Computed values

Task: estimate the HSE06 result for TiPtSn (space group P63/mmc).
Answer: density of states within about 0.2 eV of the Fermi energy 0.550 states/eV per atom